## bare Mo(110), reaction C6H5* + H2 → C6H6 + H* at a full inhibitor layer of C6H6 (bound by C6H6 → C6H5* + ½ H2; 2.6 per nm²), 1.54 nm² cell
optB88-vdW//r2SCAN+rVV10 results
remark: r2SCAN+rVV10 missed its lab check on layers' densities and losses; a lower path may exist
activation barrier (from the adsorbed state): 0.60 eV
transition-state energy (relative to the separated reactants): 0.50 eV
largest barrier from a minimum on the path itself: 0.94 eV

## amorphous MoO3 with 4.1 OH per nm² (a model of molybdenum's native oxide), carrying the product of O-H* + Ru(C6H6)(chd) → O-Ru(C6H6)(chd·H)*, H2 adsorbed, 1.46 nm² cell
rev-vdW-DF2//r2SCAN+rVV10 results
remark: not checked against measurements; one patch of a glass that a learned potential made; the precursor's own reaction is doubtful
molecular adsorption energy (negative if bound): -0.13 eV

## TiN(111), with a full layer of O in the places of the next N, and H on one O in three, carrying the product of O-H* + MoO2Br2 → O-MoO2Br* + HBr, reaction MoO2Br* + H2 → MoHO2* + HBr, 0.93 nm² cell
optB88-vdW//r2SCAN+rVV10 results
remark: not checked against measurements; a structure isn't fully relaxed
reaction energy (from the separated reactants to the adsorbed products): 1.13 eV
reaction energy (from the separated reactants to the separated products): 1.51 eV
desorption energy of the gaseous product: 0.37 eV

## amorphous HfO2 with 6.7×10¹⁴ OH/cm², reaction Hf(NEtMe)4 → HfC12H32N4(H)* (in which the surface's O-H bond parts, with what it took from the surface in brackets; Hf(NEtMe)4 = tetrakis(ethylmethylamido)hafnium) at a full inhibitor layer of bis(dimethylamino)dimethylsilane (bound by SiMe2(NMe2)2 + H* → SiC4H12N* + C2H7N; 1.7 per nm²), 1.19 nm² cell, gas at 10 Pa
transition-state theory on r2SCAN+rVV10 results
remark: not checked against measurements; one patch of a glass that a learned potential made; with estimated vibrations
log10 of the rate constant of the reaction from the adsorbed state in s⁻¹ (250 °C): 6.7
log10 of the forward rate per site in s⁻¹, ignoring the reverse reaction (250 °C): -0.9

## β-Si3N4(0001) with 6.0 OH and 6.0 NH per nm², carrying the product of O-H* + Ru(EtCp)(dmpd) → O-Ru(EtCp)* + Hdmpd, H2 adsorbed, 1.50 nm² cell, gas at 10 Pa
transition-state theory on r2SCAN+rVV10 results
remark: not checked against measurements; includes a rearrangement of the surface; the reference surface relaxed to a lower form; the slab has a lower form
log10 of the equilibrium fractional coverage by the intact molecule, ignoring reactions (250 °C): -5.5

## clean (110) facet of W, reaction [C4H9S]* + Ru(tmm)(CO)3 → [C4H9S]Ru(tmm)(CO)2* + CO (Ru(tmm)(CO)3 = tricarbonyl(trimethylenemethane)ruthenium) at a full inhibitor layer of butanethiol (bound by BuSH → C4H9S* + ½ H2; 6.1 per nm²), less one molecule per cell,, 1.48 nm² cell
rev-vdW-DF2//r2SCAN+rVV10 results
remark: not checked against measurements; from a constrained structure, not a true saddle; the reference layer relaxed to a lower form; the top may be a constrained point on the way into the layer
transition-state energy (relative to the separated reactants): 2.00 eV

## model SiOCH: methylated a-SiO2, 2.8 Si-CH3 nm⁻², 1.4 OH nm⁻², reaction O-H* + Si(NCO)4 → O-Si(NCO)3* + HNCO, 1.45 nm² cell, gas at 10 Pa
transition-state theory on optB88-vdW//r2SCAN+rVV10 results
remark: not checked against measurements; one patch of a glass that a learned potential made; the slab may have a lower form
Arrhenius activation energy of desorption of the gaseous product (250 °C): 0.46 eV
log10 of the rate constant of desorption of the gaseous product in s⁻¹ (250 °C): 10.9

## hydrogen-passivated Si0.5Ge0.5(100)-(2×1) surface with a single H on every dimer atom, reaction MoOCl4 → MoOCl3* + Cl* (opening one of the surface's Si-Ge bonds), 1.22 nm² cell
HSE06-D3(BJ)//r2SCAN+rVV10 results
remark: not checked against measurements; one random arrangement of the alloy; other bonds change too
reaction energy (from the separated reactants to the adsorbed products): -1.25 eV

## bare CoSi2(111) with the surface stacking sequence Si/Co/Si, tricarbonyl(trimethylenemethane)ruthenium adsorbed, 1.10 nm² cell
r2SCAN+rVV10 results
remark: a lower, reacted state exists; includes a rearrangement of the surface; the adsorbed molecule has a nearly broken bond
change in the cell's dipole moment on adsorption (positive if its positive end points outward): 0.13 e Å
change in work function on adsorption: -0.30 eV
zero-point correction to the adsorption energy: 0.03 eV
harmonic entropy of adsorption (250 °C, 1 bar): -237 J/(mol K)

## clean TiC(100), reaction Ru(dmbd)(CO)3 → C9H9O3Ru* + H* (by C-H scission; Ru(dmbd)(CO)3 = tricarbonyl(2,3-dimethylbutadiene)ruthenium), 1.21 nm² cell, gas at 10 Pa
transition-state theory on rev-vdW-DF2//r2SCAN+rVV10 results
remark: this method missed its lab check on sticking probabilities; the product can fall back, so it assumes a further step that takes 1 s; with estimated vibrations
log10 of the net rate per site in s⁻¹, ignoring competing reactions (150 °C): -9.7
log10 of the net rate per site in s⁻¹, ignoring competing reactions (250 °C): -8.4
log10 of the net rate per site in s⁻¹, ignoring competing reactions (350 °C): -9.4
log10 of the net rate per site in s⁻¹, ignoring competing reactions (450 °C): -10.3

## clean (111) facet of Cu, HfCl4 adsorbed on a full inhibitor layer of 1-hexene (bound by BuCHCH2 → C6H11* + ½ H2; 2.7 per nm²), less one molecule per cell,, 1.48 nm² cell
r2SCAN+rVV10 results
remark: not checked against measurements; the inhibitors move aside, over an unknown barrier
molecular adsorption energy (negative if bound): -1.59 eV

## OH-terminated wz-CoO(0001), 5.7 bridge-bonded OH per nm², a model for cobalt's native oxide, MoO2Cl2 adsorbed on a full inhibitor layer of butylphosphonic acid (bound by BuPO3H2 → PC4H10O3* + H*; 2.8 per nm²), less one molecule per cell,, 1.40 nm² cell
optB88-vdW//r2SCAN+rVV10 results
remark: not checked against measurements; includes a rearrangement of the surface; this method nearly closes the oxide's gap
molecular adsorption energy (negative if bound): -2.11 eV

## amorphous RuO2 film on Ru(0001) bearing 3.8 OH/nm² (model of the native oxide on Ru), reaction Ru(tmm)(CO)3 → Ru(tmm)(CO)2* + CO (Ru(tmm)(CO)3 = tricarbonyl(trimethylenemethane)ruthenium) at a full inhibitor layer of 3-hexyne (bound by hexyne → C6H10*; 0.6 per nm²), 1.57 nm² cell
optB88-vdW//r2SCAN+rVV10 results
remark: not checked against measurements; a spectator ligand has slipped on or left its metal; from a constrained structure, not a true saddle; its electronic state is in doubt; one patch of a glass that a learned potential made; the true top may be higher
transition-state energy (relative to the separated reactants): 0.37 eV
shift of the transition-state energy by the inhibitor (inhibited less uninhibited surface, each at its best site): 0.07 eV

## clean (0001) facet of Ru, bis(ethylcyclopentadienyl)ruthenium adsorbed on a full inhibitor layer of (dimethylamino)dimethyl(octyl)silane (bound by SiMe2(nOct)(NMe2) → SiC12H28N* + ½ H2; 1.9 per nm²), 1.57 nm² cell
transition-state theory on rev-vdW-DF2//r2SCAN+rVV10 results
remark: not checked against measurements; the inhibitors move aside, over an unknown barrier; with estimated vibrations
Arrhenius activation energy of molecular desorption (250 °C): 0.85 eV
log10 of the rate constant of molecular desorption in s⁻¹ (150 °C): 8.1
log10 of the rate constant of molecular desorption in s⁻¹ (250 °C): 10.1
log10 of the rate constant of molecular desorption in s⁻¹ (350 °C): 11.4

## hydroxylated wurtzite ZnO(0001) (5.6 bridging OH/nm²), reaction Hf(NMe2)4 → Hf(NMe2)3* + NMe2* (Hf(NMe2)4 = tetrakis(dimethylamido)hafnium) at a full inhibitor layer of (dimethylamino)trimethylsilane (bound by SiMe3(NMe2) + H* → SiC3H9* + C2H7N; 2.8 per nm²), 1.44 nm² cell, gas at 10 Pa
transition-state theory on rev-vdW-DF2//r2SCAN+rVV10 results
remark: not checked against measurements; an unconfirmed saddle; in the adsorbed product the ligand only bridges to the surface; the polar slab has an unscreened field; with estimated vibrations
log10 of the reverse rate constant in s⁻¹ (250 °C): 4.2

## hydrogen-terminated silicon (110) surface with one H atom on each topmost Si, reaction Mo(CO)6 → Mo(CO)5* + CO, 1.25 nm² cell
optB88-vdW//r2SCAN+rVV10 results
remark: r2SCAN+rVV10 missed its lab check on barriers
activation barrier (from the adsorbed state): 1.44 eV
transition-state energy (relative to the separated reactants): 0.99 eV

## amorphous Al2O3 with 7.2×10¹⁴ OH/cm², reaction MoCl5 → MoCl4* + Cl* at a full inhibitor layer of pinacolborane (bound by HBpin + H* → BC6H12O2* + H2; 2.7 per nm²), less one molecule per cell,, 1.11 nm² cell
r2SCAN+rVV10 results
remark: not checked against measurements; one patch of a glass that a learned potential made; the slab has a lower form
reaction energy (from the separated reactants to the adsorbed products): -0.88 eV

## amorphous TiO2 with 4.1 OH per nm², carrying the product of O-H* + Ru(acac)3 → O-Ru(acac)2* + Hacac, reaction Ru(acac)2* + H2 → RuH(acac)* + Hacac, 1.46 nm² cell
rev-vdW-DF2//r2SCAN+rVV10 results
remark: not checked against measurements; one patch of a glass that a learned potential made; the precursor's own reaction is doubtful
reaction energy (from the separated reactants to the adsorbed products): 0.89 eV
reaction energy (from the separated reactants to the separated products): 1.16 eV
desorption energy of the gaseous product: 0.27 eV

## clean (111) facet of Ir, reaction RuCp2 → Ru(C5H5)* + C5H5* (RuCp2 = bis(cyclopentadienyl)ruthenium), 1.02 nm² cell
r2SCAN+rVV10 results
remark: not checked against measurements
reaction energy (from the separated reactants to the adsorbed products): -3.15 eV

## amorphous Si2N2O with 1.7 NH2, 3.4 OH and 3.4 NH per nm², tetrakis(dimethylamido)hafnium adsorbed on a full inhibitor layer of (dimethylamino)trimethylsilane (bound by SiMe3(NMe2) + H* → SiC3H9* + C2H7N; 2.5 per nm²), 1.18 nm² cell
transition-state theory on HSE06-D3(BJ)//r2SCAN+rVV10 results
remark: not checked against measurements; one patch of a glass that a learned potential made; the slab has a lower form; with estimated vibrations
log10 of the rate constant of molecular desorption in s⁻¹ (150 °C): 12.0

## clean (111) facet of Pt, reaction Ru(acac)2(CO)2 → C12H13O6Ru* + H* (by C-H scission; Ru(acac)2(CO)2 = bis(acetylacetonato)dicarbonylruthenium), 1.67 nm² cell
RPBE//r2SCAN+rVV10 results
remark: not checked against measurements; its electronic state is in doubt
reaction energy (from the separated reactants to the adsorbed products): 0.96 eV

## bare cubic TaN(100), distorted, reaction MoO2Cl2 → MoO2Cl* + Cl* at a full inhibitor layer of bis(dimethylamino)dimethylsilane (bound by SiMe2(NMe2)2 → SiC4H12N* + C2H6N*; 1.3 per nm²), 1.54 nm² cell, gas at 10 Pa
transition-state theory on r2SCAN+rVV10 results
remark: not checked against measurements; from a constrained structure, not a true saddle; the ideal slab's distortion is peculiar to this cell; with estimated vibrations
log10 of the reverse rate constant in s⁻¹ (400 °C): 7.9

## clean NiAl(110), reaction Hf(NEtMe)4 → C12H31HfN4* + H* (by C-H scission; Hf(NEtMe)4 = tetrakis(ethylmethylamido)hafnium), 0.92 nm² cell, gas at 10 Pa
transition-state theory on r2SCAN+rVV10 results
remark: this method missed its lab check on sticking probabilities; crowded by its periodic images; with estimated vibrations
Arrhenius activation energy of the reaction from the adsorbed state (250 °C): 0.68 eV
log10 of the prefactor of the reaction from the adsorbed state in s⁻¹ (250 °C): 13.4
log10 of the rate constant of the reaction from the adsorbed state in s⁻¹ (250 °C): 6.9
log10 of the reverse rate constant in s⁻¹ (250 °C): 9.7
log10 of the reaction probability per collision (250 °C): 0.0

## hydroxylated rutile SnO2 (110) slab with 4.7 terminal OH/nm² and 4.7 bridging OH/nm², reaction O-[C3H9Si]* + HfCl4 → O-HfCl3* + [C3H9Si]Cl at a full inhibitor layer of (dimethylamino)trimethylsilane (bound by SiMe3(NMe2) + H* → SiC3H9* + C2H7N; 2.3 per nm²), 1.29 nm² cell, gas at 10 Pa
transition-state theory on optB88-vdW//r2SCAN+rVV10 results
remark: not checked against measurements; from a constrained structure, not a true saddle; sensitive to the slab's thickness; the top may be a constrained point on the way into the layer; with estimated vibrations
Arrhenius activation energy of the reaction from the adsorbed state (250 °C): 1.30 eV
log10 of the rate constant of the reaction from the adsorbed state in s⁻¹ (250 °C): -0.9
log10 of the reverse rate constant in s⁻¹ (250 °C): 2.6
log10 of the reaction probability per collision (250 °C): -14.7

## AlN(0001), with NH2 on three in four of the top Al atoms and NH3 on the rest, carrying the product of Mo(cht)(CO)3 → Mo(cht)(CO)2* + CO, H2 adsorbed, 1.00 nm² cell
HSE06-D3(BJ)//r2SCAN+rVV10 results
remark: not checked against measurements; the polar slab has an unscreened field
molecular adsorption energy (negative if bound): -0.10 eV